crystal & space group & case & theory & remark & result \\
\hline
Mo3Cr & P4/mmm & (110) surface, 4.3 Å film & HSE & - & vacuum work function 4.53 eV \\
ordered InP$_{0.625}$As$_{0.375}$ & #8 & iron at the indium position (site 5 of 6), 1 out of 16 & GGA-PBEsol & doubtful: the moment doesn't fit the electron count, so bands are partly filled on this k-mesh & net spin magnetisation per cell 4.111 μ_B; maximum spin magnetic moment on a single atom 2.964 μ_B \\